Simulation summary

1. amorphous MgSiO3, one Ne atom, at one cell's bottleneck, in a ring of 1 Mg, 4 Si and 5 O atoms, centred 1.77 Å from the nearest atom of the undisturbed glass, closest contact Ne to O 2.28 Å: r2SCAN+rVV10 (remark: not checked against measurements; a learned potential made the glass) permeation energy barrier ΔE_perm (top of the easiest pathway through the glass, with the free gas as zero) 1.72 eV, diffusion activation energy ED (maximum along the most favourable pathway through the glass, measured from the most stable site) 1.76 eV, zero-point contribution to the permeation barrier 0.04 eV
2. amorphous SnO2, one Ne atom, at one cell's bottleneck, in a ring of 4 Sn and 4 O atoms, centred 0.65 Å from the nearest atom of the undisturbed glass, closest contact Ne to O 2.18 Å: rev-vdW-DF2 on r2SCAN+rVV10 geometries (remark: not checked against measurements; a learned potential made the glass; bonds of the glass change) permeation energy barrier ΔE_perm (top of the easiest pathway through the glass, with the free gas as zero) 3.29 eV, diffusion activation energy ED (maximum along the most favourable pathway through the glass, measured from the most stable site) 2.41 eV